MgZn2O3 (Cmc21), +3% shear strain between [010] and [100]; DFT-LDA; hole eff. mass (directional harmonic avg.): 0.858 m_0; total energy per atom referenced to zero strain: 1.327 meV atom⁻¹; σ_shear: 1.237 GPa